PBE0@PBE gives the (010) surface of LaYO3 (space group P21/m) (3.8 Å film) a calculated Eg^dir of 5.521 eV.

Measurements on FeRh (Pm-3m) find an ordered moment of 3.2 μB (CsCl type, for Fe, ferromagnetic phase, neutron diffraction). WC gives B2 FeRh (space group Pm-3m) a density of states N(E) averaged over approximately EF ± 0.2 eV of 1.017 states/eV per atom, an average band velocity magnitude at EF of 3.089 10⁵ m/s, an electron spin polarization in an energy window around EF of -72.71 % and a largest on-site spin moment of 3.158 Bohr magnetons.

Experimentally, SnS2 (P-3m1) has an electron affinity of 4.2 eV. PBE+D3(BJ) gives a two-dimensional crystal of 2H-SnS2 (space group P-3m1) (3-layer-thick film) an E_vac − E_CBM of 5.2 eV.

SevenNet-0 (machine-learned potential) gives the (11-20) surface of ScInAlN3 (space group P3m1) (7.8 Å film) an E_surf of 1.6 J/m^2.

SCAN predicts that a neutral O-site vacancy (VO) (site 1 of 2) in rhombohedral LuGaAl2O6 (space group R3) (periodic cell with 40 atoms) has a calculated max. energy gap near EF of 3.684 eV and a calculated ε(lowest unoccupied) − ε(highest occupied) of 3.684 eV.

PBE0@PBE predicts that an In dopant on an Al site (InAl) (next to 3 As and 1 Sb) in monoclinic GaAl4As3Sb2 (space group Cm) (on 1 of 12 sublattice sites) has a calculated max. energy gap near EF of 2.079 eV and a calculated ε(lowest unoccupied) − ε(highest occupied) of 2.079 eV.

LDA gives Ba4Zr3PbO12 (space group Im-3m) a calculated density of 6.950 g/cm3, an average nearest-neighbor distance of 2.246 Å, a lattice parameter a of 8.359 Å, an average distance from Zr to its 6 nearest neighbors of 2.076 Å and an average distance from Pb to its 6 nearest neighbors of 2.131 Å.

r²SCAN gives a chalcopyrite CuInSe2(110) slab (4.1 Å thick) an E_surf of 0.4 J/m^2.

GGA-PBEsol predicts that a neutral P-site vacancy (VP) in cubic LuNiP (space group F-43m) (24-atom supercell, referenced to the pure elements) has a defect formation enthalpy ΔHf of 4.7 eV.

In experiments on Ag3AsO4 (P-43n), a = 6.132 Å (H2_1, 90 K, diffraction). GGA-PBE predicts that cubic Ag3AsO4 (space group P-43n) has a lattice parameter a of 6.231 Å.

r2SCAN+D3(BJ) predicts that hexagonal MoVS4 (space group P-6m2) has a density of states N(E) averaged over approximately EF ± 0.4 eV of 0.157 states/eV per atom, an electron spin polarization in an energy window around EF of -36.13 % and a largest on-site spin moment of 0.846 Bohr magnetons.

PET-OMAD-S (machine-learned potential) predicts that a monoclinic AuSe(010) slab (space group C2/m) (7.5 Å thick) has an E_surf of 0.9 J/m^2.

GGA-PBEsol predicts that a two-dimensional crystal of HfS3 has a calculated max. energy gap near EF of 0.933 eV and a calculated ε(lowest unoccupied) − ε(highest occupied) of 0.933 eV.

PBE+D3(BJ) gives a two-dimensional crystal of monoclinic ZrSnS4 (space group P2/m) (2-layer-thick film) (remark: doubtful: the gap is so narrow that the bands may be inverted) a CBM effective mass of 0.37 m₀.

PET-OMat-S (machine-learned potential) gives the (100) surface of LuCrO3 (space group Pnma) (11.0 Å film) (remark: not the ground state) an E_surf of 1.6 J/m^2.

WC gives a tetragonal Re2B(101) slab (space group I4/mcm) (8.7 Å thick) (remark: doubtful: it includes the strain energy of another functional's geometry) an E_surf of 3.7 J/m^2.